First-principles data

crystal & case & method & remark & highest harmonic frequency from the guest-only partial Hessian [1/cm] & 2nd highest guest harmonic frequency in the frozen-host approximation [1/cm] & harmonic wavenumber ν̃ of the 3rd highest guest mode in a rigid glass matrix [1/cm] & rigid-host harmonic frequency ω of guest mode 4 (in descending order of frequency) [1/cm] & rigid-host harmonic frequency ω of guest mode 5 (in descending order of frequency) [1/cm] \\
\hline
FSG (SiOF) with 7 at.% F (modeled as Si36F8O68) & one N2 molecule, transition state at a single cell's bottleneck: centre to nearest atom of the empty glass 2.42 Å, ring composition 8 Si and 8 O, shortest guest–glass separation N···O 2.73 Å & r2SCAN+rVV10 & the glass is a bond-switching model & 2490 & 240 & 210 & 120 & 110 \\